Simulation summary

## Hf$_2$NiPdCu$_2$Ga$_2$ (P$\bar{4}$m2)
r2SCAN results
wavelength (dip in reflectance): 410 nm
reflectance (dip in reflectance): 39 %

## Y$_5$BiSb$_4$ (Immm)
r2SCAN+rVV10 results
reflectance (450 nm): 39 %
reflectance (550 nm): 39 %
reflectance (633 nm): 40 %
reflectance (650 nm): 40 %